| compound | symmetry | system | functional | remark | result |
|---|---|---|---|---|---|
| phosphorus | Cmce | black phosphorus structure, a < c < b, uniaxial tension along [010], other stresses relaxed | r2SCAN+rVV10 | - | relative change in volume ΔV/V$_0$ under 1% tensile strain 1.1 %; relative change in volume ΔV/V$_0$ under 2.5% tensile strain 2.6 %; relative change in volume ΔV/V$_0$ under 5% tensile strain 5.3 % |
| aluminum arsenide | F$\bar{4}$3m | relaxed [100] tensile loading at a fixed hydrostatic pressure of 4 GPa, with the pressurized crystal as the stress and strain reference | DFT-r2SCAN | past the first instability in r2SCAN | relative change in volume ΔV/V$_0$ under 27.5% tensile strain 12.9 %; relative change in volume ΔV/V$_0$ under 30% tensile strain 14.2 %; relative change in volume ΔV/V$_0$ under 32.5% tensile strain 14.4 %; relative change in volume ΔV/V$_0$ under 35% tensile strain 14.0 % |
| scandium trialuminide | Pm$\bar{3}$m | L1₂ structure, superimposed hydrostatic pressure of 8 GPa, (111)[11$\bar{2}$] shear, other stresses relaxed, stress and strain relative to the pressurized cell | DFT-r2SCAN | - | change in volume when sheared to 1.4% strain 0.0 %; change in volume when sheared to 3.5% strain 0.1 %; change in volume when sheared to 7% strain 0.2 %; change in volume when sheared to 10.5% strain 0.5 %; change in volume when sheared to 14% strain 0.9 %; change in volume when sheared to 17.5% strain 1.5 % |
| zirconium disulfide | P$\bar{3}$m1 | 1T polytype, shear on the (0001) plane along [2$\bar{1}$$\bar{1}$0], all other stress components relaxed | r2SCAN+rVV10 | the indices depend on the axes' setting, which may be turned 180° about c from the usual one | change in volume when sheared to 9.6% strain 1.5 %; change in volume when sheared to 10.5% strain 1.7 %; change in volume when sheared to 14% strain 2.3 % |
| Al$_3$Ni$_2$ | P$\bar{3}$m1 | D5₁₃ structure, uniaxial tension along [0001], all other stress components relaxed | DFT-r2SCAN | - | relative change in volume ΔV/V$_0$ under 1% tensile strain 0.6 %; relative change in volume ΔV/V$_0$ under 2.5% tensile strain 1.5 %; relative change in volume ΔV/V$_0$ under 5% tensile strain 3.0 %; relative change in volume ΔV/V$_0$ under 7.5% tensile strain 4.4 %; relative change in volume ΔV/V$_0$ under 10% tensile strain 5.8 %; relative change in volume ΔV/V$_0$ under 12.5% tensile strain 7.2 % |
| copper | Fm$\bar{3}$m | ordered alloy with gold at a site fraction x = 1/16 on the copper sublattice, Cu$_{15}$Au, no net charge, symmetry Im-3m, stretched along [110], other stresses zero | DFT-r2SCAN | - | relative change in volume ΔV/V$_0$ under 1% tensile strain 0.3 %; relative change in volume ΔV/V$_0$ under 2.5% tensile strain 0.7 %; relative change in volume ΔV/V$_0$ under 5% tensile strain 1.2 %; relative change in volume ΔV/V$_0$ under 6.2% tensile strain 1.3 %; relative change in volume ΔV/V$_0$ under 7.5% tensile strain 1.4 %; relative change in volume ΔV/V$_0$ under 8.8% tensile strain 1.5 % |
| CoAl | Pm-3m | under a constant hydrostatic pressure of 4 GPa, in tension along [100], other stresses relaxed, stress and strain counted from the hydrostatic state | DFT-r2SCAN | run without spin, though a magnetic state lies lower at the highest stress | relative change in volume ΔV/V$_0$ under 15% tensile strain 5.3 %; relative change in volume ΔV/V$_0$ under 17.5% tensile strain 5.9 %; relative change in volume ΔV/V$_0$ under 20% tensile strain 6.5 %; relative change in volume ΔV/V$_0$ under 22.5% tensile strain 7.0 %; relative change in volume ΔV/V$_0$ under 25% tensile strain 7.8 % |
| Ru | P63/mmc | ordered alloy with Sc on 1 of 16 Ru sites, neutral Ru15Sc cell of symmetry P-6m2, in tension along [0001], other stresses relaxed | DFT-r2SCAN | run without spin, though a magnetic state lies lower at the highest stress | relative change in volume ΔV/V$_0$ under 15% tensile strain 8.7 %; relative change in volume ΔV/V$_0$ under 17.5% tensile strain 10.1 % |
| molybdenum | Im$\bar{3}$m | ordered alloy with calcium at a site fraction x = 1/16 on the molybdenum sublattice, Mo$_{15}$Ca (Pm-3m), neutral cell, [100] uniaxial tension with lateral and shear stresses relaxed | DFT-r2SCAN | - | relative change in volume ΔV/V$_0$ under 15% tensile strain 5.9 % |
| Ge | Fd-3m | ordered alloy with C on 1 of 16 Ge sites, neutral Ge15C cell of symmetry F-43m, in shear on (111) along [11-2], other stresses relaxed | DFT-r2SCAN | - | change in volume when sheared to 21% strain -0.9 %; change in volume when sheared to 24.5% strain -1.4 %; change in volume when sheared to 28% strain -2.0 %; change in volume when sheared to 31.5% strain -2.6 %; change in volume when sheared to 35% strain -3.3 % |
| rhenium | P6$_3$/mmc | sheared along [$\bar{1}$2$\bar{1}$0] on (10$\bar{1}$0), cell otherwise free to relax | DFT-r2SCAN | in r2SCAN the structure is unstable, or nearly so, even before it's strained | change in volume when sheared to 1.4% strain 0.0 %; change in volume when sheared to 3.5% strain 0.1 %; change in volume when sheared to 7% strain 0.2 %; change in volume when sheared to 10.5% strain 0.5 %; change in volume when sheared to 12.2% strain 0.6 %; change in volume when sheared to 14% strain 0.7 % |
| titanium aluminide | P4/mmm | L1₀ lattice, sheared in the [110] direction on the (001) plane, remaining stresses relaxed | DFT-r2SCAN | run without spin, though a magnetic state lies lower at the highest stress | change in volume when sheared to 1.4% strain 0.0 %; change in volume when sheared to 3.5% strain 0.1 %; change in volume when sheared to 7% strain 0.5 %; change in volume when sheared to 10.5% strain 1.0 %; change in volume when sheared to 14% strain 1.7 %; change in volume when sheared to 17.5% strain 2.6 % |
| zinc sulfide | F$\bar{4}$3m | sheared along [11$\bar{2}$] on (111), cell otherwise free to relax | DFT-r2SCAN | - | change in volume when sheared to 1.4% strain 0.0 %; change in volume when sheared to 3.5% strain -0.1 %; change in volume when sheared to 7% strain -0.2 %; change in volume when sheared to 10.5% strain -0.3 %; change in volume when sheared to 14% strain -0.6 %; change in volume when sheared to 17.5% strain -0.9 % |
| CuBe | Pm-3m | in shear on (110) along [1-11], other stresses relaxed | DFT-r2SCAN | the structure may change to another form before the highest stress | change in volume when sheared to 20.1% strain 1.1 %; change in volume when sheared to 21% strain 1.2 %; change in volume when sheared to 24.5% strain 1.5 %; change in volume when sheared to 26.2% strain 1.7 %; change in volume when sheared to 28% strain 1.8 % |